First-principles data

AlGe3Ni4Y2 [P-4m2]; SevenNet-0 (machine-learned potential); volume 16.0 Å³/atom
ordered Mg0.5Cd0.5Te [Amm2]; PET-MAD-S 1.6 (machine-learned potential); bulk modulus 20 GPa
Mg3Pt2Ga4 [C2/m]; r2SCAN; volume 16.7 Å³/atom
HfZr2SiC4 [P3m1], at 10 GPa; DD-RSH-CAM; theoretical band gap 1.21 eV